Calculated properties

thermal Ni(CH2CHCH2)Cp/O₂/H₂ ALD of Ni on Ni(111), doses: 10 Pa for 2 s then 100 Pa for 10 s then 100 Pa for 10 s, with 5 s purges; a mean-field microkinetic model on rev-vdW-DF2 (worse than guessing on published processes) (remark: this model missed its lab check; may miss an oxide, with no Hubbard U; the model has no sink for the precursor's carbon, so any that stays limits growth; self-limited growth); net Ni growth per cycle (300 °C) 2.1 atoms/nm²; net Ni growth per cycle (400 °C) 2.2 atoms/nm²